Crystal & Symmetry & System & Functional & Remark & Result \\
\hline
BaAg$_2$GeSe$_3$S & Cm & - & DFT (LDA) & - & electronic density of states near the Fermi level (within about 0.4 eV) 0.036 states/eV per atom \\
Rh$_7$In & Fm$\bar{3}$m & neutral missing In atom (VIn), supercell size: 32 atoms & DFT (PBEsol) & - & electronic density of states near the Fermi level (within about 0.4 eV) 1.170 states/eV per atom \\
Zr$_5$Pt & Cmmm & - & DFT (PBEsol) & - & electronic density of states near the Fermi level (within about 0.4 eV) 1.129 states/eV per atom \\
ZrMo$_3$S$_7$Cl & P1 & dopants close together & HSE06+D3(BJ) & - & electronic density of states near the Fermi level (within about 0.4 eV) 0.069 states/eV per atom \\
CaAg$_2$ & Imma & Zr incorporated on the Ca sublattice (ZrCa), 1 of 8 replaced & DFT (PBEsol) & - & electronic density of states near the Fermi level (within about 0.4 eV) 0.534 states/eV per atom \\
Ag$_3$In & C2/m & Ge incorporated on the In sublattice (GeIn), 1 of 8 replaced & DFT (PBEsol) & - & electronic density of states near the Fermi level (within about 0.4 eV) 0.305 states/eV per atom \\
ordered In$_{0.2}$Ga$_{0.8}$P$_{0.4}$Sb$_{0.6}$ & Cm & - & DFT (PBEsol) & - & electronic density of states near the Fermi level (within about 0.4 eV) 0.068 states/eV per atom \\
LaPd6Bi & P4/mmm & neutral Pd vacancy (next to 4 La and 8 Pd), 32-atom cell & hybrid DFT (HSE06) & - & electronic density of states near the Fermi level (within about 0.4 eV) 0.316 states/eV per atom \\
Au$_7$Al$_3$ & P6$_3$mc & neutral missing Au atom (VAu) (7-fold site), supercell size: 40 atoms & HISS & - & electronic density of states near the Fermi level (within about 0.4 eV) 0.233 states/eV per atom \\
Ti2Sn & I4/mmm & neutral Ti-on-Sn antisite, 27-atom cell & hybrid DFT (HSE06) & - & electronic density of states near the Fermi level (within about 0.4 eV) 0.614 states/eV per atom \\
Ta$_4$TiNb$_4$ & Fmmm & - & r²SCAN+D3(BJ) & - & electronic density of states near the Fermi level (within about 0.4 eV) 1.367 states/eV per atom; ΔE$_{mix}$ vs. Fmmm Ta$_5$Nb$_4$ and Fmmm Ti$_5$Nb$_4$ 10.78 meV/atom \\
La$_4$IrO$_7$ & C2/m & Ba incorporated on the La sublattice (BaLa) (8-fold site), 1 of 12 replaced & DFT (r2SCAN) & doubtful: the k-points may have missed a band edge, or a crossing of bands & electronic density of states near the Fermi level (within about 0.4 eV) 0.304 states/eV per atom \\
ζ′-Au$_5$Sn & - & Pb incorporated on the Sn sublattice (PbSn), 1 of 4 replaced & r²SCAN+rVV10 & - & electronic density of states near the Fermi level (within about 0.4 eV) 0.254 states/eV per atom \\
Ta$_4$AlC$_3$ & P6$_3$/mmc & Zr incorporated on the Al sublattice (ZrAl), 25% Zr-doped & DFT (LDA) & - & electronic density of states near the Fermi level (within about 0.4 eV) 0.355 states/eV per atom \\
MnIr$_{11}$Sn$_{12}$ & P$\bar{3}$1m & - & DFT (LDA) & - & electronic density of states near the Fermi level (within about 0.4 eV) 0.506 states/eV per atom; spin polarisation near the Fermi level -12.88 %; highest spin magnetic moment among all atomic sites 3.217 μB \\
HfPd4Al3 & R-3m & Zr substituting for Hf, 1 in 4 & BEEF-vdW & - & electronic density of states near the Fermi level (within about 0.4 eV) 0.485 states/eV per atom \\
TiTaCN & R3m & neutral B interstitial, 28-atom cell & mTASK & - & electronic density of states near the Fermi level (within about 0.4 eV) 0.284 states/eV per atom \\
9R-BaRuO$_3$ & R$\bar{3}$m & Sb incorporated on the Ru sublattice (SbRu) (site 1 of 2), 1 of 6 replaced & HSE12s & - & electronic density of states near the Fermi level (within about 0.4 eV) 0.317 states/eV per atom \\
Zr$_4$AlC$_2$Sb & P$\bar{6}$m2 & neutral antisite Zr on the Sb sublattice (ZrSb), supercell size: 32 atoms & r²SCAN+D3(BJ)-ATM+SOC & - & electronic density of states near the Fermi level (within about 0.4 eV) 0.475 states/eV per atom \\
Hf$_3$Zr$_2$TaN$_6$ & P3m1 & - & DFT (r2SCAN) & - & electronic density of states near the Fermi level (within about 0.4 eV) 0.270 states/eV per atom \\
D022 TiAl$_3$ & - & Pb incorporated on the Al sublattice (PbAl) (site 1 of 2), 1 of 27 replaced & hybrid DFT (HSE06) & - & electronic density of states near the Fermi level (within about 0.4 eV) 0.330 states/eV per atom \\
NiB & Cmcm & Ge incorporated on the Ni sublattice (GeNi), 1 of 12 replaced & DFT (LDA) & - & electronic density of states near the Fermi level (within about 0.4 eV) 0.433 states/eV per atom \\
Mg5ZnIn2 & C2/m & - & DFT (PBEsol) & - & electronic density of states near the Fermi level (within about 0.4 eV) 0.380 states/eV per atom \\
FeNi2 & P-62m & Au substituting for Fe (site 1 of 2), 1 in 9 & HISS & doubtful: the cell isn't fully relaxed & electronic density of states near the Fermi level (within about 0.4 eV) 0.277 states/eV per atom; spin polarisation near the Fermi level -17.49 %; total spin magnetic moment of the cell 41.53 μB; highest spin magnetic moment among all atomic sites 3.427 μB \\